According to r²SCAN, FePdS2 (P-6m2) has a density of states within about 0.2 eV of the Fermi energy of 0.549 states/eV per atom, an average v_F of 3.862 10⁵ m/s, a spin polarization around the Fermi energy of 29.50 % and a largest on-site spin moment of 2.585 μB.

At the HSE level, HfPtNi2Al4 (R3m) shows a heat of formation of -0.69 eV atom⁻¹.